Compound; Case; Method; Remark; Segregation energy from a substitutional site in bulk Mo (negative if bound) [eV]
Cu at the Σ9 (221)[1-10] symmetric tilt grain boundary in bcc Mo; substituting on the most open Mo site, one solute atom per 0.89 nm²; r2SCAN; this method missed its lab check; -0.24